Computed values

According to Boltzmann equation in PET-MAD, on a structure that the potential relaxed and DFT didn't, GaTe in P6_3/mmc (temperature: 300, grain: 50) has a direction-averaged κL for 50 nm grains at room temperature from the phonon BTE with an MLIP of 4.35 W/(m·K).

According to PBEsol, the (110) surface of RhPtAl2 in Fm-3m has an electron work function of 4.90 eV.

According to strained cells' stresses (r²SCAN), Mg5ZnSb4 in Pm has a longitudinal elastic constant cl (input to AMSET) of 73 GPa.

According to r2SCAN, Ti4In2CN in P-3m1 (spin-orbit: if heavy) has a r2SCAN resistivity of a square wire of width 8 nm at room temperature, including any spin-orbit correction of 34.8 μΩ·cm.